{"formula": "Sn3Si4Ge7", "sg": "I-4m2", "case": "neutral Sn vacancy (site 2 of 2), 28-atom cell, from the pure elements", "xc": "r2SCAN", "remark": "doubtful: it includes the strain energy of another functional's geometry", "E_form [eV]": 3.1}
{"formula": "Hf6O", "sg": "P-31c", "case": "neutral O interstitial, 42-atom cell, Hf-rich", "xc": "r2SCAN", "E_form [eV]": 0.6}
{"formula": "trigonal AgCuI2", "sg": "P3m1, no. 156", "case": "neutral vacancy on the I sublattice (next to 1 Ag and 3 Cu), 36 atoms per supercell, pure elements as reference", "xc": "r2SCAN+rVV10", "E_form [eV]": 3.9}
{"formula": "orthorhombic LaSb2", "sg": "Cmce, no. 64", "case": "neutral vacancy on the La sublattice, Sb-rich limit, 24-atom supercell", "xc": "PBE", "remark": "doubtful", "E_form [eV]": 1.1}
{"formula": "W2Mo2SSe7", "sg": "Pm", "case": "neutral Mo vacancy (next to 6 Se), 24-atom cell, from the pure elements", "xc": "LDA", "remark": "doubtful: it includes the strain energy of another functional's geometry", "E_form [eV]": 5.1}
{"formula": "rhombohedral Mg3Zn4O7", "sg": "R3m, no. 160", "case": "neutral vacancy on the Zn sublattice (site 1 of 4), 42 atoms per supercell, pure elements as reference", "xc": "PW91", "remark": "doubtful: it includes the strain energy of another functional's geometry", "E_form [eV]": 6.0}
{"formula": "monoclinic NiCu2Al3", "sg": "P2/m, no. 10", "case": "neutral vacancy on the Al sublattice (next to 6 Cu and 2 Ni), 24 atoms per supercell, pure elements as reference", "xc": "PBE", "E_form [eV]": 1.0}
{"formula": "monoclinic PtPdGeSi", "sg": "Pm, no. 6", "case": "neutral vacancy on the Si sublattice (next to 2 Pd and 4 Pt), 32 atoms per supercell, pure elements as reference", "xc": "LDA", "E_form [eV]": 1.5}